With GGA-PBEsol, we obtain for MnNiB₂P₂ (space group Pm, #6) (biaxially strained by +2.4% in the (010) plane) a cell volume per atom of 10.8 Å³/atom.
Calculations on TlAlPAs (space group P3m1, #156) with LDA yield a modulus of rigidity (Hill average) of 31.01 GPa, a Young's modulus (Voigt–Reuss–Hill average) of 80.65 GPa, an elastic tensor component C11 of 110.4 GPa, an elastic tensor component C12 of 48.82 GPa, an elastic tensor component C13 of 37.85 GPa and an elastic tensor component C33 of 136.8 GPa.
Calculations on WMo7 (space group P2/m) (+0.8% biaxial strain in the (100) plane) with GGA-PBE yield an electronic DOS in a window of about ±0.2 eV centered on the Fermi energy of 0.639 states/eV per atom, a ΔE vs. the undeformed cell of 2.328 meV atom⁻¹ and a mean biaxial stress (tension positive) of 3.296 GPa.
With WC, we obtain for TaNbC₂ (space group P6̄m2, #187) an electronic DOS in a window of about ±0.2 eV centered on the Fermi energy of 0.433 states/eV per atom and an average Fermi velocity of 6.211 10⁵ m/s.
Calculations on EuMg₂Bi₂ (space group P3̄m1, #164) with SevenNet-l3i5 (machine-learned potential) yield a formation energy per atom of -0.56 eV atom⁻¹.
Calculations on Na₂LiSbO₄ (space group P6̄m2, #187) with SevenNet-l3i5 (machine-learned potential) yield a formation energy per atom of -1.31 eV atom⁻¹.
Calculations on AlB2-type NbB2 (space group P6/mmm) (+0.5% uniaxial strain along [1-100]) with GGA-PBEsol yield a cell volume per atom of 9.1 Å³/atom.
With PBE+D3, we obtain for NaNO2 (space group Imm2) (-1% uniaxial strain along [010]) a ΔE vs. the undeformed cell of 0.282 meV atom⁻¹ and a longitudinal stress in uniaxial tension (+) or compression (−) of -0.533 GPa.